Calculated properties

C (Fd-3m), Be on C's site next to a vacancy of C, charge -1, spin 1/2, about Cs symmetry, nucleus: C with 3 C at 1.51 to 1.53 Å and 1 Be at 1.74 Å, 4.02 Å from the atom with the most spin by DD-PBE0 on HSE06 geometries → ¹³C isotropic hyperfine parameter a_iso 40.8 MHz, ¹³C anisotropic hyperfine parameter b (A∥ = a + 2b) 8.27 MHz, net unpaired spin inside the atomic Voronoi polyhedron 0.067 electrons